Simulation summary

amorphous SiO2 with 4.1 OH per nm², reaction O-H* + O-SiHMe2* → (O)2SiMe2* + H2 (later ligand exchange; following O-H* + SiH2Me2 → O-SiHMe2* + H2; the grafted Si is bonded to one O of the surface), 1.45 nm² cell / RPBE//r²SCAN+rVV10 (remark: r2SCAN+rVV10 missed its lab check on barriers; one patch of a glass that a learned potential made) / E_act: 1.78 eV / ΔE‡_rev (adsorbed products): 2.31 eV